{"compound": "C13Si3", "space_group": "P3m1", "method": "DFT-PBE", "remark": "doubtful: it includes the strain energy of another functional's geometry", "energy of formation [eV/atom]": 0.28}
{"compound": "HfVO4", "space_group": "Cmmm", "method": "DFT-PBE", "energy of formation [eV/atom]": -2.87}
{"compound": "Pb4C3Ge", "space_group": "P-43m", "method": "DFT (LDA)", "energy of formation [eV/atom]": 1.27}
{"compound": "RePdAgIn", "space_group": "F-43m", "method": "DFT-r2SCAN", "energy of formation [eV/atom]": 0.47}